Simulation summary

β-Ga2O3 (space group C2/m), C on O's site next to Fe on Ga's site, charge +3, spin 2, on the Ga site with 6 O at a mean 2.00 Å and the O site with 3 Ga at a mean 1.87 Å, about Cs symmetry, nucleus: Ga with 3 O at 1.82 to 1.91 Å, 2.64 Å from the atom with the most spin, mean of 2 alike; DD-PBE0 on HSE06 geometries (remark: the isotropic part lacks core polarization); isotropic ⁶⁹Ga hyperfine coupling a 2.81 MHz; axial ⁶⁹Ga hyperfine coupling b (A∥ = a + 2b) 1.56 MHz
gallium nitride, magnesium dopant on a gallium site complexed with a calcium dopant on a gallium site, charge 0, spin 1, about C1 symmetry, nucleus: Ga with 4 N at 1.93 to 1.95 Å, 5.38 Å from the atom with the most spin; HSE06 (remark: the isotropic part lacks core polarization); isotropic ⁶⁹Ga hyperfine coupling a -50.2 MHz; axial ⁶⁹Ga hyperfine coupling b (A∥ = a + 2b) 0.89 MHz
zinc-blende GaP (space group F-43m), O on P's site next to Si on Ga's site, charge -1, spin 1/2, about C1 symmetry, nucleus: Ga with 4 P at 2.37 to 2.39 Å, 7.09 Å from the atom with the most spin; r2SCAN on HSE06 geometries (remark: this charge is never the stable one; the isotropic part lacks core polarization; in a test radical the isotropic part was over 25% off the all-electron value); isotropic ⁶⁹Ga hyperfine coupling a 214 MHz; axial ⁶⁹Ga hyperfine coupling b (A∥ = a + 2b) 7.01 MHz
HfZrO4 (space group Pc), Ga on Hf's site next to a vacancy of O, polar orthorhombic phase, Hf and Zr in alternate (001) planes, charge +2, spin 1/2, on the O site with 2 Hf and 1 Zr at a mean 2.11 Å, about C1 symmetry, nucleus: Ga with 5 O at 1.88 to 2.12 Å, part of the defect, 2.01 Å from the atom with the most spin; DD-PBE0 on HSE06 geometries (remark: the isotropic part lacks core polarization); isotropic ⁶⁹Ga hyperfine coupling a -64.8 MHz; axial ⁶⁹Ga hyperfine coupling b (A∥ = a + 2b) -0.95 MHz
gallium arsenide, arsenic monovacancy complexed with a boron dopant on a gallium site, charge 0, spin 1/2, about Cs symmetry, nucleus: Ga with 4 As at 2.45 to 2.47 Å, 3.63 Å from the atom with the most spin, mean of 3 alike; DD-PBE0 on HSE06 geometries (remark: this charge is never the stable one; the isotropic part lacks core polarization); isotropic ⁶⁹Ga hyperfine coupling a 330 MHz; axial ⁶⁹Ga hyperfine coupling b (A∥ = a + 2b) 7.12 MHz